Computed values

According to HSEsol, Fe2Co3Si [P-3m1] has an elastic stiffness c13 of 120.6 GPa, an elastic stiffness c33 of 439.9 GPa, an elastic stiffness c44 of 116.4 GPa, a maximum site-projected spin moment of 3.300 μB, a Poisson's ratio ν_H in the Hill approximation of 0.259 and an isotropic aggregate V_P of 7.084 km s⁻¹.
According to DFT-PBEsol, ordered Zn₀.₄Cd₀.₆Te [I4̄m2] has an elastic stiffness c13 of 37.45 GPa, an elastic stiffness c33 of 59.49 GPa, an elastic stiffness c44 of 23.10 GPa, a Poisson's ratio ν_H in the Hill approximation of 0.329, an isotropic aggregate V_P of 3.403 km s⁻¹ and a polycrystalline transverse sound velocity of 1.716 km s⁻¹.
At the DFT-PBEsol level, NaLiTa₂S₄ (sodium lithium tantalum sulfide) [P3̄m1] shows an elastic stiffness c13 of 42.39 GPa, an elastic stiffness c33 of 141.7 GPa, an elastic stiffness c44 of 48.84 GPa, a Poisson's ratio ν_H in the Hill approximation of 0.226, an isotropic aggregate V_P of 5.056 km s⁻¹ and a polycrystalline transverse sound velocity of 3.010 km s⁻¹.
At the DFT-PBEsol level, TiLi₂ intermetallic [P6/mmm] shows an elastic stiffness c13 of 16.47 GPa, an elastic stiffness c33 of 94.83 GPa, an elastic stiffness c44 of 13.73 GPa, a polarization-averaged intraband plasma energy of 4.410 eV, an in-plane Drude plasma frequency of 3.455 eV and an intraband plasma energy for polarisation parallel to the c axis of 5.872 eV.
According to DFT-PBEsol, Ca2PtPd [P4/mmm] has an elastic stiffness c13 of 59.24 GPa, an elastic stiffness c33 of 84.75 GPa, an elastic stiffness c44 of 31.58 GPa, a polarization-averaged intraband plasma energy of 4.584 eV, an in-plane Drude plasma frequency of 3.849 eV and an intraband plasma energy for polarisation parallel to the c axis of 5.779 eV.
At the SOGGA level, TiZn₂Si (titanium zinc silicide) [P4/mmm] shows an elastic stiffness c13 of 81.45 GPa, an elastic stiffness c33 of 226.2 GPa, an elastic stiffness c44 of 93.94 GPa, a Poisson's ratio ν_H in the Hill approximation of 0.237, an isotropic aggregate V_P of 6.324 km s⁻¹ and a polycrystalline transverse sound velocity of 3.713 km s⁻¹.
At the DFT-PBEsol level, TiNi₂Ga intermetallic [P4/mmm] shows an elastic stiffness c13 of 141.3 GPa, an elastic stiffness c33 of 239.0 GPa, an elastic stiffness c44 of 69.06 GPa, a polarization-averaged intraband plasma energy of 3.936 eV, an in-plane Drude plasma frequency of 4.128 eV and an intraband plasma energy for polarisation parallel to the c axis of 3.522 eV.
According to DFT-PBEsol, ordered Na₀.₈K₀.₂H [R3̄m] has an elastic stiffness c13 of 8.89 GPa, an elastic stiffness c33 of 48.33 GPa, an elastic stiffness c44 of 17.35 GPa, a Poisson's ratio ν_H in the Hill approximation of 0.187, an isotropic aggregate V_P of 5.419 km s⁻¹ and a polycrystalline transverse sound velocity of 3.363 km s⁻¹.
At the DFT-PBEsol level, SrNiAuCd intermetallic [R3m] shows an elastic stiffness c13 of 26.72 GPa, an elastic stiffness c33 of 68.68 GPa, an elastic stiffness c44 of 17.27 GPa, a Poisson's ratio ν_H in the Hill approximation of 0.315, an isotropic aggregate V_P of 3.171 km s⁻¹ and a polycrystalline transverse sound velocity of 1.649 km s⁻¹.
At the DFT-PBEsol level, Lu₂NS [R3m] shows an elastic stiffness c13 of 72.01 GPa, an elastic stiffness c33 of 291.9 GPa, an elastic stiffness c44 of 102.7 GPa, a polarization-averaged intraband plasma energy of 3.643 eV, an in-plane Drude plasma frequency of 4.244 eV and an intraband plasma energy for polarisation parallel to the c axis of 1.949 eV.
According to DFT-PBEsol, LuSc₂N (lutetium scandium nitride) [R3̄m] has an elastic stiffness c13 of 34.65 GPa, an elastic stiffness c33 of 139.3 GPa, an elastic stiffness c44 of 20.37 GPa, a polarization-averaged intraband plasma energy of 2.558 eV, an in-plane Drude plasma frequency of 2.549 eV and an intraband plasma energy for polarisation parallel to the c axis of 2.576 eV.
At the DFT-HSE06 level, Zn₂Mg₂SeTe₃ [R3m] shows an elastic stiffness c13 of 26.67 GPa, an elastic stiffness c33 of 80.00 GPa, an elastic stiffness c44 of 15.06 GPa, a Poisson's ratio ν_H in the Hill approximation of 0.315, an isotropic aggregate V_P of 3.921 km s⁻¹ and a polycrystalline transverse sound velocity of 2.036 km s⁻¹.